DFT results

PBEsol predicts that AlIrFeTa [F-43m] has an incompressibility of 244 GPa. vdW-DF2 predicts that ordered HgS0.75Te0.25 [R3m] has an incompressibility of 35 GPa. PBEsol gives Cd2Hg2SSeTe2 [Cmm2] an incompressibility of 48 GPa. HSE03 gives Ag4HfMg [Cmmm] an incompressibility of 98 GPa.